GGA-PBE run on Cd2ZnSSe2 (Cm) finished: cell parameter a = 13.91 Å, lattice parameter b = 4.197 Å, c lattice constant = 5.973 Å, mass density = 5.053 g/cc, average nearest-neighbour interatomic distance = 2.475 Å, cell angle beta (conventional cell) = 115.2 deg
GGA-PBEsol run on trigonal Pt2Si (diplatinum silicide) (P31m), substitutional Ge impurity at the Si site (9-fold site), 1/9 substitution finished: cell parameter a = 6.531 Å, c lattice constant = 3.527 Å, ⟨dNN⟩ (dopant site, 9-fold coordination) = 2.557 Å, relative change in mean atomic volume = 0.786 %
PBE+D3(BJ) run on trigonal Mo4S7Se (P3m1), substitutional In impurity at the Mo site (site 3 of 4), 1/16 substitution finished: cell parameter a = 3.181 Å, c lattice constant = 24.32 Å, ⟨dNN⟩ (dopant site, 6-fold coordination) = 2.613 Å, relative change in mean atomic volume = 1.233 %
GGA-PBE run on Pt4SSe7, substitutional Sb impurity at the Pt site (site 1 of 3) in a sheet, 1/8 substitution finished: cell parameter a = 6.462 Å, lattice parameter b = 7.472 Å, z_max − z_min of the atomic positions = 2.927 Å, ⟨dNN⟩ (dopant site, 6-fold coordination) = 2.744 Å, relative change in area per atom = 0.473 %
GGA-PBE run on Fe2AlB2 (Cmmm), C substituting for B, 10% C finished: cell parameter a = 2.892 Å, lattice parameter b = 11.02 Å, c lattice constant = 2.864 Å, ⟨dNN⟩ (dopant site, 2-fold coordination) = 1.651 Å, relative change in mean atomic volume = -0.361 %
GGA-PBEsol run on rhombohedral SnSi4C5 (R3m), substitutional N impurity at the C site (site 4 of 5), 1/20 substitution finished: cell parameter a = 3.172 Å, c lattice constant = 39.07 Å, ⟨dNN⟩ (dopant site, 4-fold coordination) = 1.953 Å, relative change in mean atomic volume = -0.414 %
GGA-PBEsol run on Ni2TlS2, slab cut parallel to the (101) plane, ca. 7 Å thick finished: cell parameter a = 3.718 Å, lattice parameter b = 13.08 Å, average nearest-neighbour interatomic distance = 2.297 Å, z_max − z_min of the atomic positions = 6.258 Å
GGA-PBEsol run on trigonal Ge5Si3 (P3m1), substitutional P impurity at the Si site (site 1 of 6), 1/18 substitution finished: cell parameter a = 3.945 Å, c lattice constant = 25.75 Å, ⟨dNN⟩ (dopant site, 4-fold coordination) = 2.363 Å, relative change in mean atomic volume = -0.324 %